Computed values

orthorhombic Nb$_{2}$C [#62], point defect $\mathrm{Pb_{Nb}}$ (site 2 of 2), 1 in 16 / HSE06 / near-Fermi-level density of states (DOS, window half-width ≈ 0.4 eV): 0.279 states/eV per atom
tetragonal Mg$_{4}$Sc$_{3}$Ag [#123], point defect $\mathrm{Hf_{Sc}}$ (14-fold site), 1 in 12 / PBEsol / near-Fermi-level density of states (DOS, window half-width ≈ 0.4 eV): 0.833 states/eV per atom
orthorhombic Ba$_{2}$CuO$_{3}$ [#71], point defect $\mathrm{Ce_{Ba}}$, 1 in 10 / r²SCAN / near-Fermi-level density of states (DOS, window half-width ≈ 0.4 eV): 0.399 states/eV per atom
trigonal In$_{2}$Te [#164], neutral point defect $\mathrm{In_{Te}}$, 54-atom cell / r²SCAN+SOC / near-Fermi-level density of states (DOS, window half-width ≈ 0.4 eV): 0.289 states/eV per atom
tetragonal Ti$_{2}$Rh$_{9}$Cu [#123] / r²SCAN / near-Fermi-level density of states (DOS, window half-width ≈ 0.4 eV): 0.873 states/eV per atom
cubic Y$_{2}$RuNi [#225], neutral point defect $\mathrm{V_{Y}}$, 32-atom cell / HSE06 / near-Fermi-level density of states (DOS, window half-width ≈ 0.4 eV): 0.450 states/eV per atom
hexagonal MgNiP [#194], point defect $\mathrm{As_{P}}$, 1 in 8 / rVV10 / near-Fermi-level density of states (DOS, window half-width ≈ 0.4 eV): 0.480 states/eV per atom
Mg2HfPd9 [P4/mmm], Cd substituting for Mg, 1 in 4 / r²SCAN+SOC / near-Fermi-level density of states (DOS, window half-width ≈ 0.4 eV): 0.744 states/eV per atom
TaMoC2 [P-3m1], neutral Mo vacancy, 36-atom cell / r²SCAN+SOC / near-Fermi-level density of states (DOS, window half-width ≈ 0.4 eV): 0.557 states/eV per atom
trigonal ordered Ta$_{0.5}$Nb$_{0.5}$W$_{2}$ [#164], point defect $\mathrm{Pb_{Ta}}$, 1 in 6 / r²SCAN / near-Fermi-level density of states (DOS, window half-width ≈ 0.4 eV): 0.480 states/eV per atom
rock-salt MoC / LDA / near-Fermi-level density of states (DOS, window half-width ≈ 0.4 eV): 0.593 states/eV per atom
rhombohedral Ti$_{2}$AlN [#160], vanadium at the Ti position (site 2 of 2), 1 in 14 / PBEsol / near-Fermi-level density of states (DOS, window half-width ≈ 0.4 eV): 0.444 states/eV per atom
rhombohedral Zr$_{2}$VNi$_{3}$ [#166], neutral point defect $\mathrm{v_{Zr}}$, 24-atom cell / LDA / near-Fermi-level density of states (DOS, window half-width ≈ 0.4 eV): 1.231 states/eV per atom / DOS spin polarization near E$_{F}$: 1.86 % / total spin moment per cell: 1.403 μ_B / largest on-site spin moment: 0.298 μ_B
monoclinic TaMoCuAl$_{8}$ [#8] / HISS (remark: doubtful: the average over energy may be far from the value at the Fermi level itself, and can even change the other way) / near-Fermi-level density of states (DOS, window half-width ≈ 0.4 eV): 0.158 states/eV per atom
Sc4RuCo [I422] / HSE06 / near-Fermi-level density of states (DOS, window half-width ≈ 0.4 eV): 0.695 states/eV per atom
tetragonal HfCo$_{2}$B$_{2}$ [#139], point defect $\mathrm{C_{B}}$, 1 in 10 / GAM / near-Fermi-level density of states (DOS, window half-width ≈ 0.4 eV): 0.490 states/eV per atom
orthorhombic TaMo2ReSe8 (tantalum molybdenum rhenium selenide) [Pmm2], indium atom occupying a molybdenum lattice site (In_Mo) (site 2 of 2), 1 of 4 replaced / vdW-DF-C09 / near-Fermi-level density of states (DOS, window half-width ≈ 0.4 eV): 0.522 states/eV per atom / total spin moment per cell: 0.000 μ_B / largest on-site spin moment: 0.000 μ_B
tetragonal Nb$_{2}$In [#139], point defect $\mathrm{Cr_{Nb}}$, 1 in 18 / PBEsol / near-Fermi-level density of states (DOS, window half-width ≈ 0.4 eV): 0.837 states/eV per atom
L12 NbRu$_{3}$ [#221], point defect $\mathrm{Co_{Ru}}$, 16.7% Co / M11-L / near-Fermi-level density of states (DOS, window half-width ≈ 0.4 eV): 1.048 states/eV per atom
tetragonal AuCu$_{4}$Zn$_{4}$ [#139], point defect $\mathrm{Hg_{Zn}}$, 1 in 12 / r²SCAN / near-Fermi-level density of states (DOS, window half-width ≈ 0.4 eV): 0.279 states/eV per atom
Ta3W3Mo2 [Amm2], neutral Mo-on-Ta antisite (next to 2 Mo, 2 Ta and 4 W), 32-atom cell / HSE06 / near-Fermi-level density of states (DOS, window half-width ≈ 0.4 eV): 0.460 states/eV per atom
hexagonal Ba$_{2}$Sr$_{3}$InGa$_{5}$ [#187] / PBEsol / near-Fermi-level density of states (DOS, window half-width ≈ 0.4 eV): 0.608 states/eV per atom
CaRhCoP2 [I-4m2], neutral Co-on-Rh antisite, 25-atom cell / WC / near-Fermi-level density of states (DOS, window half-width ≈ 0.4 eV): 0.605 states/eV per atom / DOS spin polarization near E$_{F}$: 4.28 % / total spin moment per cell: 4.941 μ_B / largest on-site spin moment: 0.713 μ_B
hexagonal NbAu$_{2}$ [#191], point defect $\mathrm{Cr_{Nb}}$, 1 in 9 / HISS / near-Fermi-level density of states (DOS, window half-width ≈ 0.4 eV): 0.272 states/eV per atom / DOS spin polarization near E$_{F}$: 0.93 % / total spin moment per cell: 4.185 μ_B / largest on-site spin moment: 4.116 μ_B
TaCo4Al3 [I4/mmm], Zn substituting for Al (site 2 of 2), 1 in 12 / r²SCAN / near-Fermi-level density of states (DOS, window half-width ≈ 0.4 eV): 0.407 states/eV per atom / largest on-site spin moment: 0.775 μ_B
SnSi4C [Imm2], neutral Si-on-C antisite, 30-atom cell / r²SCAN / near-Fermi-level density of states (DOS, window half-width ≈ 0.4 eV): 0.097 states/eV per atom
cubic UNi$_{2}$Sn [#225] / vdW-DF2 / near-Fermi-level density of states (DOS, window half-width ≈ 0.4 eV): 1.600 states/eV per atom
orthorhombic Ti$_{3}$Ta$_{2}$NbRu$_{6}$ [#42], point defect $\mathrm{Hf_{Ti}}$ (site 3 of 3), 1 in 6 / mBEEF / near-Fermi-level density of states (DOS, window half-width ≈ 0.4 eV): 1.069 states/eV per atom
trigonal Ti$_{3}$VC$_{2}$P$_{2}$ [#156], point defect $\mathrm{W_{V}}$, 1 in 4 / r²SCAN / near-Fermi-level density of states (DOS, window half-width ≈ 0.4 eV): 0.375 states/eV per atom
trigonal Ti$_{5}$V$_{7}$ [#164] / PBEsol / near-Fermi-level density of states (DOS, window half-width ≈ 0.4 eV): 1.843 states/eV per atom
tetragonal Ag$_{4}$Sn [#87] / LDA / near-Fermi-level density of states (DOS, window half-width ≈ 0.4 eV): 0.308 states/eV per atom
tetragonal PuCu$_{2}$Si$_{2}$ [#139], point defect $\mathrm{Ag_{Cu}}$, 1 in 10 / LDA (remark: not the ground state) / near-Fermi-level density of states (DOS, window half-width ≈ 0.4 eV): 1.470 states/eV per atom / DOS spin polarization near E$_{F}$: 81.11 % / total spin moment per cell: 25.4 μ_B / largest on-site spin moment: 4.731 μ_B